Task: estimate the optB86b-vdW result for AgBiO₂ in #39.
Answer: net magnetic moment μ 0.00 μB/atom

Task: estimate the r2SCAN+rVV10 result for Rb₄Mg₃Hg₃Te₈ in #5.
Answer: net magnetic moment μ 0.00 μB/atom